Computed values

Compound & Method & Remark & Gate electrode EWF [eV] \\
\hline
a-ZrO$_2$ with a Pb$_3$Ir overlayer & r²SCAN & a learned potential made the glass; this method failed a lab check: effective work function on HfO₂ & 4.133 \\
a-ZrO$_2$ with a crystalline Ti$_3$Ir overlayer, interfacial oxygen 2 nm⁻² & r²SCAN & a learned potential made the glass; this method failed its lab check & 3.603 \\
crystalline Ti3TaC4 on amorphous Al2O3 with 4.5 O/nm² between them & r²SCAN & a learned potential made the glass; this method failed its lab check & 3.973 \\
a-HfO$_2$ with a crystalline AlW overlayer, interfacial oxygen 4.5 nm⁻² & r²SCAN & a learned potential made the glass; this method failed its lab check & 3.878 \\